DFT results

We ran PBE on MgTi2O4 (#139) and found that its mean atomic volume is 11.1 A^3/atom.
We ran PBE+D3(BJ) on TaSe2 (#194) (lattice parameters set to TaS2 values) and found that its lowest zone-centre optic mode frequency (negative when imaginary) is 43.78 cm-1.
We ran PBEsol on Sn2GeSi (P3m1) and found that its ΔEf is 0.10 eV atom⁻¹.
When Sr4ZrO6 (#167) is calculated with rigid-ion Morse (force field), the bulk modulus is 73 GPa.
We ran PBE on β1-Ni3Si ((111) plane strained biaxially by +3.6%) and found that its average Fermi velocity is 1.647 10⁵ m/s, its strain energy is 37.14 meV/atom and its mean biaxial stress (tension positive) is 13.87 GPa.
When CoSi (#225) is calculated with rSCAN, the near-Fermi-level density of states (DOS, window half-width ≈ 0.2 eV) is 0.664 states/eV per atom and the energy relative to the P213 phase is 775.1 meV/atom.
When YAl2N3 (#164) is calculated with PET-MAD-S 1.6+D3(BJ) (machine-learned potential), the ΔEf is -1.49 eV atom⁻¹.
When Hf2GeSiTe8 (#47) is calculated with PBE, the near-Fermi-level density of states (DOS, window half-width ≈ 0.4 eV) is 0.618 states/eV per atom.
We ran PET-OMat-S (machine-learned potential) on PtAgCuCo (#47) and found that its mean atomic volume is 14.2 A^3/atom.
Experiment gives InS (Pnnm) a formation enthalpy of -138.1 kJ/mol (298.15 K). We ran PET-OMat-S (machine-learned potential) on InS (#12) (remark: doubtful: it includes the strain energy of another functional's geometry) and found that its ΔEf is -0.49 eV atom⁻¹.
When Ag4V2O7 (P-3m1) is calculated with PET-MAD-S 1.6 (machine-learned potential), the mean atomic volume is 15.3 A^3/atom.
When MgCd2ZnSe4 (#82) ((001) biaxial strain, ε∥ = +2.4%, ε⊥ = 0) is calculated with WC, the conduction-band effective mass is 0.09 m_0.
We ran PBEsol on MgCd2Zn3O6 (Cm) (-3% uniaxial strain along [001]) and found that its maximum first-shell bond length around cadmium is 2.186 Å and its average transverse strain is 1.204 %.
When SrGa2TiO6 (#155) is calculated with SevenNet-l3i5 (machine-learned potential) (remark: without LO-TO splitting), the maximum zone-center phonon frequency (no LO-TO splitting) is 742 cm-1.
We ran PBEsol on ZrTiO4 (#119) ((001) plane strained biaxially by +1%) and found that its strain energy is 1.986 meV/atom and its mean biaxial stress (tension positive) is 2.631 GPa.
We ran PBE0 on YScInN3 (#156) (+4.5% shear, axes [11-20] and [1-100]) and found that its calculated lowest direct band-gap energy E_dir is 3.722 eV.